First-principles data

a parallel bilayer of GaS in AbbA AbbA stacking (sites lettered from the bottom, anions in capitals) was studied in HSE06-D3(BJ) on r2SCAN+rVV10 geometries (remark: not checked against measurements; sensitive to the layer spacing, which this method didn't relax), where its energy relative to AbbA BccB stacking equals 91.06 meV per unit cell. a parallel bilayer of InSe in AbbA AbbA stacking (at -4% biaxial strain, sites lettered from the bottom, anions in capitals) was studied in rev-vdW-DF2 (remark: not checked against measurements; sensitive to the choice of valence shells), where its energy relative to AbbA BccB stacking equals 73.19 meV per unit cell and its interlayer spacing between the facing atomic planes equals 3.742 Å. a bilayer of GaSe-type In2SSe (S-In-In-Se from the bottom) on InSe midway between AbbA BccB and AbbA CaaC stacking (sites lettered from the bottom, anions in capitals, strained to a common lattice) was studied in LDA (remark: not checked against measurements), where its energy relative to AbbA BccB stacking equals 22.87 meV per unit cell, its interlayer spacing between the facing atomic planes equals 2.983 Å and its electrostatic potential step (vacuum above minus below) equals 148.9 mV. Within rev-vdW-DF2, a parallel-aligned GaSe homobilayer halfway along the AbbA BccB to AbbA CaaC switching pathway (sites lettered from the bottom, anions in capitals) (remark: not checked against measurements; sensitive to the choice of valence shells) is found to have an energy relative to AbbA BccB stacking of 14.39 meV per unit cell and an interlayer spacing between the facing atomic planes of 3.332 Å.